DFT results

At the r2SCAN+rVV10 level, the reaction [C4H9S]* + AlCl3 → Cl* + [C4H9S]AlCl2* at a full inhibitor layer of butanethiol (bound by BuSH → C4H9S* + ½ H2; 5.7 per nm²), less one molecule per cell, on clean ruthenium (0001) surface (supercell area of 1.57 nm²) (remark: not checked against measurements; a higher saddle may lie on the way; an unconfirmed saddle) shows a transition-state energy relative to the separated reactants of -1.48 eV and a surface reaction barrier starting from the adsorbed state of 0.72 eV.